First-principles data

## C-type GaP3O9 (space group Cc), (010) surface
DFT (r2SCAN) results
γ_surf: 1.80 J m⁻²

## kappa-phase Zr9Mo4B
DFT (r2SCAN) results
modulus of elasticity in shear: 48 GPa
E: 128 GPa

## LuBiO3 (space group #161)
r2SCAN with independent particles and HSE06's gap results
Abbe number V_d: 24.9
variation of the optical absorption onset with polarisation: 0.00 eV
independent-particle electronic dielectric constant: 4.59
theoretical maximum solar cell efficiency for a film 500 nm thick: 0.0 %
α(589 nm): 0.00 per μm

## silver antimony selenide (AgSbSe2) (space group #166)
r2SCAN+rVV10 results
bulk modulus B: 69 GPa